compound, case, theory, remark, result
"substrate-free ZrO₂ film 3 cation layers thick, cut parallel to the (101) plane of the monoclinic P21/c crystal", bare, r2SCAN+rVV10, not checked against measurements; it may have no barrier to the lower form; only metastable, "surface stress component parallel to the 5.23 Å lattice vector (positive = tensile) -0.69 N/m; surface stress ⊥ 5.23 Å cell edge (+ tensile, − compressive) 2.01 N/m; magnitude of the shear component of the surface stress along the 5.23 Å axis 0.53 N/m"
triply charged cation [Ru(C₇H₆N₂)(H₂O)₅]³⁺ in water, "octahedral, doublet, ligand bound by 1 ring N, protonated at ring N; ligand, in any protonation state: benzimidazole", B3LYP-D4/C-PCM with no outer waters, -, harmonic wavenumber of the highest-frequency mode 3790 cm-1